crystal  system  method  mean coordination bond length ⟨Ga–N(amine)⟩ [angstrom]  mean gallium–oxygen distance for inner-sphere water ligands [angstrom]  count of donated hydrogen bonds to outer-sphere water  count of accepted hydrogen bonds from outer-sphere water
[Ga(C₄H₁₃N₃)(H₂O)₃]³⁺ in aqueous solution  octahedral, singlet, ligand bound by 3 amine N; ligand, in any protonation state: diethylenetriamine  B3LYP-D4/C-PCM with 12 explicit outer waters  2.078  2.029  10  2